First-principles data

Formula, System, Functional, Remark, Rate constant at 200 °C expressed as log₁₀(k/s⁻¹), Rate constant at 300 °C expressed as log₁₀(k/s⁻¹), Rate constant at 400 °C expressed as log₁₀(k/s⁻¹)
outward C diffusion at PtSi(011) (Si-terminated), "axes b < a < c, 1.3 C atoms/nm², from its most stable site up to 2.37 Å deep to that on the surface", r²SCAN+rVV10 + harmonic transition-state theory on rescaled rev-vdW-DF2 geometries and vibrations, not checked against measurements; a host atom moved far off its site; the saddle leads to a state with a displaced host atom, 7.3, 8.3, 9.0